Calculated properties

RPBE on rescaled PBEsol geometries predicts that cadmium as a solute on the (100) face of nickel (Fm-3m, cubic) (surface: vicinal (9 -1 1), unreconstructed, step direction: [011], terrace width: 11.0 Å, line density: 1 Cd per 7.3 Å of step, site: step edge, substituting Ni) has a magnetic moment of Cd of 0.0 μB.